{"compound": "Ba2SrAl2N4", "space_group": "P2_1/c, no. 14", "method": "r2SCAN", "formation energy per atom [eV per atom]": -1.2}
{"compound": "Mn2InUO6", "space_group": "R3, no. 146", "method": "r2SCAN+U", "theoretical band-gap energy [eV]": 1.7}
{"compound": "YFeCo4", "space_group": "F-43m, no. 216", "method": "r2SCAN", "volume per atom [Å^3/atom]": 14}
{"compound": "CsRb5Te3", "space_group": "Pnma, no. 62", "method": "HSEsol", "net magnetic moment μ [μB per atom]": 0.0}
{"compound": "AgFeF5", "space_group": "C2/m, no. 12", "method": "HSE06", "net magnetic moment μ [μB per atom]": 0.0}
{"compound": "HfTi6Mn8Al", "space_group": "Pm-3m, no. 221", "method": "r2SCAN", "volume per atom [Å^3/atom]": 15}
{"compound": "Co2Fe2VO6(PO4)", "space_group": "C2", "method": "HSE06", "mean AM spin splitting at the HSE06 level [eV]": 0.089}
{"compound": "Tl2SrAs2O7", "space_group": "R-3m, no. 166", "method": "HSE06", "theoretical band-gap energy [eV]": 5.0}
{"compound": "TaPtCu", "space_group": "Imm2, no. 44", "method": "r2SCAN", "G-modulus [GPa]": 93, "Young's modulus [GPa]": 247}
{"compound": "VPdAu", "space_group": "Pmmn, no. 59", "system": "double counting: fixed, bands: r2scan, kelvin: 600", "method": "r2SCAN+DMFT at 600 K with a fixed double counting, paramagnetic", "DMFT spectral gap in the paramagnetic state [eV]": 0.0, "max. long-lived local moment mz (DMFT, PM phase) [μB]": 0.97, "largest single-axis instantaneous local moment from dynamical mean-field theory [μB]": 2.21}
{"compound": "Cu4OI2", "space_group": "I-42m, no. 121", "method": "r2SCAN+rVV10", "formation energy per atom [eV per atom]": -0.3}
{"compound": "MgTe", "space_group": "R-3m", "method": "r2SCAN+rVV10", "formation energy per atom [eV per atom]": -0.7, "measured": "MgTe (wurtzite, P63mc): formation enthalpy = -209.2 kJ/mol (298 K)"}
{"compound": "K4CaAl2H12", "space_group": "R-3m", "method": "r2SCAN", "formation energy per atom [eV per atom]": -0.3}
{"compound": "trilithium arsenide (Li3As)", "space_group": "P6_3/mmc, no. 194", "method": "G0W0 from r2SCAN (with r2SCAN's spin-orbit coupling added)", "theoretical lowest direct energy gap at the G0W0 level including spin–orbit interaction [eV]": 2.96, "theoretical G0W0+SOC direct–fundamental gap difference [eV]": 1.29}
{"compound": "BaIrTe3", "space_group": "C2/c", "method": "r2SCAN", "volume per atom [Å^3/atom]": 33}
{"compound": "AgBiRuO4", "space_group": "P4/nmm, no. 129", "method": "r2SCAN+rVV10", "formation energy per atom [eV per atom]": -0.9}